DFT results

Al₄CuRh₂ [P4/mmm] by r2SCAN meta-GGA -> basal-plane resistivity due to electron-phonon scattering at 300 K 12.71 μΩ cm, c-axis resistivity due to electron-phonon scattering at 300 K 15.23 μΩ cm, electron-phonon coupling constant λ 0.550, electronic MFP λ_e (T = 300 K) 7.182 nm
Ge₂LaSiZn [I4mm] by GGA-PBEsol (remark: without LO-TO splitting) -> highest optical phonon frequency at Γ 324 cm^-1
FeIn₃ [P4₂/mnm] by r2SCAN meta-GGA (remark: doubtful: a missing or small moment may come from starting with too little spin, or none) -> lowest q = 0 optical phonon frequency ν_opt (minus sign if imaginary) 45.08 cm^-1
Ge₃PbSi₃Sn [Pm] by GFN1-xTB (tight binding) (remark: without LO-TO splitting) -> highest optical phonon frequency at Γ 327 cm^-1
YSc2Pt6Pd3 [C2/m] by r2SCAN meta-GGA -> crystallographic density D_x 14.24 g cm⁻³, mean nearest-neighbour distance 2.802 Å, cell parameter a 9.890 Å, unit-cell edge length b 5.661 Å, cell parameter along the c axis 6.953 Å, conventional-cell β 90.66 deg
Al₂WZn [I4̄m2] by HISS -> cell volume per atom 14.4 Å3/atom
ordered Cd₀.₂₅Zn₀.₇₅Te [P4̄m2] by PET-MAD-S 1.6 (machine-learned potential) -> cell volume per atom 30.1 Å3/atom
Pt₃RuSr₈ [Pm3̄m] by MACE-MPA-0 (machine-learned potential) (remark: without LO-TO splitting) -> highest optical phonon frequency at Γ 131 cm^-1
HgMoN₂ [P6₃mc] by PBEsol+SOC -> theoretical band-gap energy 0.00 eV
A15 AuV₃, under biaxial strain of +1.6% in the (110) plane by r2SCAN meta-GGA -> lowest q = 0 optical phonon frequency ν_opt (minus sign if imaginary) 76.53 cm^-1
ordered BaS₀.₅Te₀.₅ [P4/mmm] by r2SCAN meta-GGA -> lowest q = 0 optical phonon frequency ν_opt (minus sign if imaginary) 42.93 cm^-1
LuBiO4 [P2/c] by HSE06 hybrid DFT (remark: doubtful) -> theoretical band-gap energy 2.34 eV
NSr₃Zn [Pm3̄m] by GGA-PBEsol -> incompressibility 39 GPa
BeCd2S3 [P-3m1] by LDA+U -> lowest q = 0 optical phonon frequency ν_opt (minus sign if imaginary) -183.3 cm^-1
ScAs3S6 [R3m] by HSE06+D3(BJ) (remark: without LO-TO splitting) -> highest optical phonon frequency at Γ 398 cm^-1
ordered K₀.₅Na₀.₅CaBr₃ [R3] by MACE-MPA-0+D3(BJ) (machine-learned potential) -> lowest q = 0 optical phonon frequency ν_opt (minus sign if imaginary) 43.45 cm^-1